compound	space group	method	reflectance at 589 nm [%]	refractive index at 589 nm	extinction coefficient at 589 nm	refractive index at 193 nm	extinction coefficient at 193 nm
Cu4SnSiSe2Te4	Cm	DFT (PBEsol)	35.78	3.409	1.339	1.693	2.312